Computed values

Co4Al3Ge in Im-3m, cubic, double counting: fixed, kelvin: 600 / r2SCAN+DMFT at 600 K with a fixed double counting / magnetic-ion share of the DMFT DOS at the gap edge where that share is smaller (0 if gapless or if a wide band sets the gap): 0.00 %